DFT results

PBEsol gives a CsRbClI(11-20) slab (R3m, No. 160) (d_slab = 7.7 Å) an electron affinity (EA) of 1.71 eV.
PBEsol gives an In3P2Sb(100) slab (I-4m2, No. 119) (d_slab = 8.8 Å) an electron affinity (EA) of 4.14 eV.
PBEsol gives a GaB2N3(100) slab (Imm2, No. 44) (d_slab = 4.1 Å) an electron affinity (EA) of 4.73 eV.
When CdSnAs2 (I-42d) is measured, the electron affinity is 4.9 eV. PBE gives a chalcopyrite CdSnAs2(110) slab (I-42d, No. 122) (d_slab = 6.5 Å) an electron affinity (EA) of 4.56 eV.
Experiment gives HfO2 (phase not stated) an electron affinity of 2.5 eV. r²SCAN gives a rutile HfO2(001) slab (d_slab = 4.8 Å) an electron affinity (EA) of 1.87 eV.
HSE06@PBE gives an ordered Ge0.5Sn0.5O2(100) slab (Cmmm, No. 65) (d_slab = 9.8 Å) an electron affinity (EA) of 7.17 eV.
optB86b-vdW gives a cristobalite-like GeSe2(110) slab (I-42d, No. 122) (d_slab = 6.1 Å) an electron affinity (EA) of 4.38 eV.
PBE predicts that the (0001) surface of Sc2O3 (P-3m1) (5.5 Å film) has an electron affinity (EA) of 3.07 eV.
PBE predicts that a tetragonal ZnF2(110) slab (d_slab = 13.6 Å) has an electron affinity (EA) of 5.25 eV.
PW91 predicts that a Ge2Sb2Te5(010) slab (Cm, No. 8) (d_slab = 12.0 Å) has an electron affinity (EA) of 4.12 eV.
r²SCAN gives a slab cut parallel to the (110) plane of ZrSiO4 (roughly 9 Å in thickness, outermost O sites occupied by S) an electron affinity (EA) of 4.27 eV.
PBEsol gives the (11-20) surface of PbCdTe2 (R-3m) (8.8 Å film) an electron affinity (EA) of 4.24 eV.
PBE+D3 gives a free-standing 2D crystal of monoclinic GaTe (thickness 1 layer) (remark: doubtful: the k-mesh, or the interpolation on it, may be too coarse) an electron affinity (EA) of 3.74 eV.
HSE06@PBE gives a free-standing 2D crystal of HfZr2Se6 (R-3, No. 148) (layer count 4) an electron affinity (EA) of 4.75 eV.
r²SCAN+D3(BJ) gives a (001) slab of stranskiite (CuZn2As2O8) (d_slab = 18.8 Å) an electron affinity (EA) of 6.05 eV.
r²SCAN predicts that a free-standing 2D crystal of ordered W0.5Mo0.5Te2 (Pmmn, No. 59) (layer count 2) has an electron affinity (EA) of 3.76 eV.
WC predicts that a zinc-blende SnC(110) slab (F-43m, No. 216) (8.9 Å layer with hydrogen surface passivation) has an electron affinity (EA) of 2.70 eV.
PBE+D3(BJ) predicts that the neutral lead vacancy in a sheet of PbGeS3 (calculated in a cell of 20 atoms) (remark: doubtful) has an electron affinity (EA) of 5.32 eV.
LDA predicts that a rhombohedral Bi(11-20) slab (d_slab = 6.8 Å) has an electron affinity (EA) of 4.36 eV.
r²SCAN gives a Ga2AlAs3(010) slab (Imm2, No. 44) (d_slab = 6.0 Å) an electron affinity (EA) of 4.98 eV.
PBE0@PBE gives an ordered Ca2Si0.5Ge0.5(101) slab (P4/mmm, No. 123) (d_slab = 12.3 Å) an electron affinity (EA) of 1.59 eV.
r²SCAN gives a sheet of MoSeTe (P-3m1) (3 layers) (remark: doubtful) an electron affinity (EA) of 4.49 eV.
PBE0@PBE predicts that an ordered GaP0.8As0.2(010) slab (Cm, No. 8) (d_slab = 5.9 Å) has an electron affinity (EA) of 4.31 eV.
PBE predicts that an InGaPAs(010) slab (Cm, No. 8) (d_slab = 10.3 Å) has an electron affinity (EA) of 4.04 eV.